DFT results

AuSb (P21/m, No. 11); HSE06; DOS within ~0.2 eV of E_F: 0.358 states/eV per atom; mean carrier speed at the Fermi energy: 12.06 10⁵ m/s
Ba2SrB2O6 (R-3m, No. 166); PBEsol; static ε_r: 12.3